DFT results

r2SCAN+rVV10 predicts that a Cl atom (bonded to Sn) of intact adsorbed SnCl4 on clean RuAl(110) surface (at a coverage of 1.00/nm²) (remark: partly dissociated, with a bond stretched by over 18%; at best metastable, as a reacted form is lower) has a bond length Cl-Sn of 2.32 Å and a height above the adsorbate-free surface's top heavy atom of 4.8 Å.